Relaxed structures from a DFT study of Se on Si's site next to interstitial Ni in Si (Fd-3m)

They can include metastable forms, forms that only their symmetry keeps from distorting, and reference structures, such as a clean host or a free molecule. Many lattices were held, and may come from another functional. Learned potentials proposed many of the starting structures, and made any amorphous part.

A supercell with the defect (1 Ni, 1 Se and 215 Si atoms), relaxed in r2SCAN:
217
Lattice="16.3327 0 0 0 0 16.3327 0 -16.3327 0" pbc="T T T"
Si 6.123 -15.652 0.682
Si 11.569 -15.652 0.682
Si 0.678 -15.649 0.684
Si 3.404 -12.929 0.68
Si 8.846 -12.93 0.683
Si 14.29 -12.93 0.681
Si 0.682 -10.212 0.677
Si 6.125 -10.232 0.652
Si 11.569 -10.208 0.682
Si 3.327 -7.516 0.656
Si 8.865 -7.488 0.658
Si 14.289 -7.485 0.679
Si 0.654 -4.755 0.668
Si 11.565 -4.767 0.683
Si 6.143 -4.7 0.66
Si 3.392 -2.019 0.672
Si 8.848 -2.045 0.68
Si 14.288 -2.041 0.685
Ni 5.139 -6.521 1.662
Si 4.763 -14.289 2.043
Si 10.207 -14.292 2.042
Si 15.651 -14.289 2.044
Si 2.046 -11.563 2.041
Si 7.482 -11.567 2.039
Si 12.93 -11.569 2.041
Si 4.753 -8.892 1.99
Si 10.208 -8.842 2.038
Si 15.653 -8.846 2.035
Si 1.99 -6.144 2.007
Si 7.517 -6.122 1.999
Si 12.929 -6.125 2.043
Si 4.778 -3.357 2.015
Si 10.197 -3.41 2.046
Si 15.649 -3.401 2.048
Si 2.04 -0.674 2.048
Si 7.484 -0.684 2.039
Si 12.926 -0.682 2.044
Si 3.32 -4.701 3.25
Si 6.262 -7.65 3.271
Si 8.843 -15.653 3.402
Si 14.294 -15.657 3.404
Si 3.4 -15.647 3.408
Si 0.682 -12.927 3.401
Si 6.122 -12.927 3.402
Si 11.573 -12.935 3.403
Si 3.403 -10.197 3.399
Si 8.85 -10.21 3.397
Si 14.29 -10.205 3.4
Si 0.663 -7.482 3.407
Si 11.565 -7.484 3.404
Si 8.825 -4.769 3.406
Si 14.285 -4.762 3.406
Si 0.691 -2.052 3.406
Si 6.117 -2.03 3.413
Si 11.563 -2.046 3.403
Si 2.04 -14.287 4.766
Si 7.483 -14.289 4.763
Si 12.935 -14.294 4.763
Si 4.759 -11.566 4.761
Si 10.214 -11.572 4.761
Si 15.657 -11.562 4.759
Si 7.506 -8.869 4.797
Si 2.043 -8.834 4.751
Si 12.928 -8.844 4.762
Se 4.78 -6.122 4.848
Si 10.202 -6.121 4.765
Si 15.642 -6.121 4.771
Si 2.057 -3.421 4.764
Si 7.476 -3.399 4.766
Si 12.926 -3.402 4.766
Si 4.759 -0.672 4.775
Si 10.205 -0.682 4.763
Si 15.658 -0.684 4.764
Si 0.68 -15.651 6.126
Si 11.569 -15.653 6.125
Si 6.123 -15.646 6.131
Si 3.402 -12.929 6.127
Si 8.848 -12.932 6.122
Si 14.295 -12.927 6.122
Si 0.687 -10.198 6.127
Si 6.122 -10.221 6.134
Si 11.571 -10.209 6.124
Si 8.853 -7.484 6.138
Si 14.284 -7.486 6.129
Si 0.677 -4.761 6.126
Si 11.566 -4.765 6.127
Si 3.399 -2.045 6.129
Si 8.841 -2.043 6.131
Si 14.289 -2.04 6.124
Si 3.321 -7.556 6.248
Si 6.209 -4.665 6.288
Si 4.762 -14.289 7.489
Si 10.209 -14.29 7.484
Si 15.653 -14.289 7.484
Si 2.045 -11.564 7.485
Si 7.489 -11.576 7.49
Si 12.932 -11.568 7.483
Si 4.786 -8.862 7.514
Si 10.214 -8.849 7.491
Si 15.653 -8.842 7.486
Si 2.02 -6.099 7.519
Si 7.509 -6.141 7.527
Si 12.927 -6.124 7.489
Si 4.742 -3.371 7.533
Si 10.206 -3.404 7.487
Si 15.651 -3.399 7.486
Si 2.039 -0.68 7.486
Si 7.483 -0.678 7.489
Si 12.931 -0.679 7.485
Si 3.402 -15.655 8.846
Si 8.848 -15.651 8.847
Si 14.291 -15.65 8.847
Si 0.681 -12.929 8.844
Si 11.572 -12.931 8.845
Si 8.849 -10.211 8.847
Si 14.292 -10.209 8.845
Si 14.293 -4.764 8.847
Si 0.679 -2.04 8.849
Si 11.57 -2.041 8.845
Si 6.125 -12.934 8.851
Si 3.4 -10.213 8.859
Si 0.672 -7.488 8.861
Si 6.13 -7.49 8.87
Si 11.571 -7.487 8.85
Si 3.396 -4.757 8.873
Si 8.859 -4.76 8.865
Si 6.127 -2.026 8.867
Si 2.041 -14.294 10.202
Si 7.488 -14.292 10.209
Si 12.931 -14.291 10.208
Si 4.769 -11.574 10.213
Si 10.212 -11.571 10.207
Si 15.653 -11.569 10.204
Si 7.495 -8.854 10.217
Si 2.042 -8.845 10.215
Si 12.931 -8.848 10.205
Si 4.763 -6.124 10.221
Si 10.22 -6.126 10.217
Si 15.649 -6.119 10.217
Si 2.034 -3.394 10.223
Si 7.485 -3.402 10.215
Si 12.933 -3.402 10.205
Si 4.762 -0.671 10.221
Si 10.21 -0.679 10.206
Si 15.652 -0.677 10.208
Si 0.68 -15.651 11.568
Si 11.569 -15.653 11.57
Si 6.125 -15.649 11.571
Si 3.401 -12.938 11.563
Si 8.85 -12.931 11.568
Si 14.292 -12.93 11.569
Si 0.678 -10.212 11.569
Si 6.129 -10.215 11.572
Si 11.572 -10.211 11.567
Si 3.401 -7.486 11.579
Si 8.855 -7.49 11.571
Si 14.289 -7.489 11.566
Si 0.678 -4.762 11.581
Si 6.125 -4.763 11.579
Si 11.578 -4.765 11.569
Si 3.401 -2.039 11.579
Si 8.85 -2.04 11.57
Si 14.291 -2.041 11.569
Si 4.764 -14.294 12.924
Si 10.209 -14.291 12.931
Si 15.652 -14.292 12.93
Si 2.04 -11.579 12.921
Si 7.49 -11.574 12.931
Si 12.931 -11.57 12.93
Si 4.77 -8.851 12.926
Si 10.213 -8.851 12.929
Si 15.647 -8.849 12.925
Si 2.045 -6.12 12.939
Si 7.489 -6.132 12.925
Si 12.934 -6.126 12.923
Si 4.758 -3.407 12.938
Si 10.217 -3.401 12.923
Si 15.648 -3.401 12.935
Si 2.039 -0.677 12.933
Si 7.489 -0.676 12.927
Si 12.931 -0.681 12.931
Si 8.849 -15.653 14.293
Si 14.29 -15.652 14.293
Si 3.401 -15.646 14.288
Si 0.681 -12.933 14.291
Si 6.127 -12.945 14.281
Si 11.567 -12.929 14.293
Si 3.411 -10.229 14.269
Si 8.847 -10.209 14.29
Si 14.291 -10.211 14.291
Si 0.672 -7.489 14.278
Si 6.127 -7.491 14.285
Si 11.582 -7.492 14.281
Si 3.397 -4.761 14.313
Si 8.863 -4.775 14.273
Si 14.283 -4.767 14.287
Si 0.676 -2.038 14.293
Si 6.124 -2.037 14.282
Si 11.572 -2.044 14.293
Si 4.768 -11.59 15.63
Si 15.652 -11.572 15.649
Si 2.029 -8.88 15.606
Si 7.486 -8.848 15.648
Si 4.769 -6.134 15.643
Si 10.226 -6.13 15.635
Si 15.642 -6.127 15.638
Si 7.513 -3.395 15.616
Si 4.766 -0.672 15.642
Si 2.043 -14.29 15.655
Si 7.487 -14.293 15.653
Si 12.929 -14.29 15.653
Si 10.207 -11.568 15.653
Si 12.933 -8.849 15.652
Si 2.034 -3.396 15.659
Si 12.929 -3.405 15.657
Si 10.211 -0.681 15.652
Si 15.65 -0.678 15.657
